First-principles data

ZrMnGe (zirconium manganese germanide) (#62) by r²SCAN -> bulk modulus 121 GPa
Ru2TiGe (P4/mmm) by HSE -> crystallographic density Dx 9.83 g cm⁻³, E_hull (compound itself excluded from the hull) 109 meV per atom
Hf2Se3Te (#164) by r2SCAN+rVV10 -> elastic shear modulus 23 GPa, Young's modulus 55 GPa
Tc2AlGe3 (technetium aluminum germanide) (#38), H_{i} defect by r²SCAN -> binding energy of a single interstitial H atom -1.32 eV, effective volume of one added hydrogen atom 4.6 Å3, ΔM_tot of the cell on adding one H atom 0.00 Bohr magnetons
BaOSrTe (#129), Na_{Sr} defect by r2SCAN, against HSE06's band edges -> dopant acceptor ionization energy EA − EV 0.44 eV, ionization energy of the deepest defect level, measured from the nearer band edge 0.44 eV
EuUO4 (europium uranium oxide) (#65) by r²SCAN (remark: the magnetic order is undecided) -> largest local moment 6.19 Bohr magnetons, μ0M 0.87 T, magnetic energy difference ΔE = E_other − EFM (lowest-energy other order) 2 meV per magnetic atom
CaGd2ThS6 (calcium gadolinium thorium sulfide) (#31) by r²SCAN -> crystallographic density Dx 5.70 g cm⁻³, E_hull (compound itself excluded from the hull) 62 meV per atom, E_coh per atom 5.68 eV atom⁻¹
Mn2Sc3AlO8 (manganese scandium aluminum oxide) (#212) by r2SCANh -> calculated direct gap Eg^dir 4.26 eV, crystallographic density Dx 4.10 g cm⁻³, E_hull (compound itself excluded from the hull) 18 meV per atom
intermetallic YRh2 (311) surface (#227) by r²SCAN (remark: on (311), with the saddle 0.07 eV below the gas) -> dissociative adsorption barrier of gas-phase N2 (r2SCAN) 0.00 eV
As2Ge2HNi12P2 (#1), spin-restricted by r²SCAN -> crystallographic density Dx 8.30 g cm⁻³, E_coh per atom 4.40 eV atom⁻¹, density of states at the Fermi energy 0.564 per eV per atom
Ti2AuN (titanium gold nitride) (#63) by revTPSS -> V/N 13.1 Å^3/atom
As6Ge5O25 (#167) by r2SCAN+rVV10 -> m*_DOS,e 0.48 mₑ, hole DOS mass 13.35 mₑ, minimum interband spacing to the next-higher band over near-edge electron states 0.33 eV, lightest principal electron mass 0.47 mₑ, electron effective mass in the heaviest direction 0.51 mₑ, energy separation between the CBM and the opposite-spin conduction band edge 0.00 eV
BaTi3O7 (barium titanium oxide) (#11) by r²SCAN -> magnetic moment 0.00 μ_B/atom
CdAs2 (cadmium arsenide) (#98), H_{i} defect by r2SCAN+rVV10, against HSE06's band edges -> E_f(H_i⁺, EF = E_VBM) 0.75 eV
LiAgF6 (lithium silver fluoride) (#148), (01-12) slab by r2SCAN+rVV10 -> semilocal ionization energy 10.41 eV, χ (semilocal DFT) 8.64 eV
Mg11Zn4CrS16 (magnesium zinc chromium sulfide) (#139) by r²SCAN -> crystallographic density Dx 3.30 g cm⁻³, E_hull (compound itself excluded from the hull) 96 meV per atom, E_coh per atom 3.72 eV atom⁻¹, density of states at the Fermi energy 0.14 per eV per atom
ScRhMo2O8 (Immm) by r2SCAN+U -> formation energy from the elements -2.19 eV atom⁻¹
CSi3Ta2Zr3 (#193) by r²SCAN -> V/N 15.9 Å^3/atom
NaGaSe2 (sodium gallium selenide) (#140), (100) slab by r²SCAN -> surface energy 0.21 J m-2
Sc6Ti21C26 (scandium titanium carbide) (#225) by GGA-PBEsol -> crystallographic density Dx 4.72 g cm⁻³, E_hull (compound itself excluded from the hull) 55 meV per atom, density of states at the Fermi energy 0.22 per eV per atom
GeNa3Se2Te (#14) by r2SCAN+rVV10 -> magnetic moment 0.00 μ_B/atom
Mg2ThS4 (Pnma), (111) surface by r²SCAN -> surface energy 0.68 J m-2
As20KSc21Te10Zr4 (#12) by r²SCAN -> formation energy from the elements -1.46 eV atom⁻¹
Be12HgKNi16Se4 (#123) by r²SCAN -> crystallographic density Dx 6.40 g cm⁻³, E_hull (compound itself excluded from the hull) 43 meV per atom, E_coh per atom 4.31 eV atom⁻¹, density of states at the Fermi energy 0.34 per eV per atom
CoSc5S4 (cobalt scandium sulfide) (#87) by r²SCAN -> formation energy from the elements -1.67 eV atom⁻¹
intermetallic NiCu4Al (0001) surface (#174) by r²SCAN (remark: on the NiCuAl side of (0001), nearest to Ni) -> dissociative adsorption barrier of gas-phase H2 (r2SCAN) 0.1 eV, r2SCAN H2* dissociation barrier 0.06 eV, energy of the H2 dissociation transition state with the r2SCAN functional -0.20 eV, adsorption energy ΔE_ads of H2 dissociated into neighboring fragments, calculated with r2SCAN -0.73 eV
Ti2CoAl2Si (titanium cobalt aluminum silicide) (#63) by r²SCAN -> crystallographic density Dx 4.66 g cm⁻³, E_hull (compound itself excluded from the hull) 81 meV per atom, E_coh per atom 4.88 eV atom⁻¹, density of states at the Fermi energy 0.40 per eV per atom
RhAuIn2 (P21) by r²SCAN -> crystallographic density Dx 11.96 g cm⁻³, E_coh per atom 3.73 eV atom⁻¹, density of states at the Fermi energy 0.314 per eV per atom
Ti2IrO6 (titanium iridium oxide) (#136) by r²SCAN -> largest local moment 0.44 Bohr magnetons, μ0M 0.12 T, unsigned degree of spin polarisation at EF 100 %, magnetic energy difference ΔE = E_other − EFM (lowest-energy other order) 13 meV per magnetic atom
BaCd26S27 (barium cadmium sulfide) (#225) by r2SCANh -> V/N 20.6 Å^3/atom
ScWN3 (scandium tungsten nitride) (#161) by r²SCAN -> formation energy from the elements -1.10 eV atom⁻¹
Zr24AsO47 (P1) by GGA-PBEsol -> elastic shear modulus 89 GPa, Young's modulus 228 GPa